Te on the O site in α-quartz SiO$_{2}$ [P3$_{2}$21] (net spin moment: 2 μB for charge +2, 1 μB for charge +1, metastable defect configuration for charge +1) was studied in DFT (r2SCAN) (remark: such energies were too low in their lab check), where its vertical photoluminescence energy for electron capture at charge +2 equals 4.01 eV and its optical ionization energy (vertical) for hole detrapping from charge +2 equals 2.59 eV.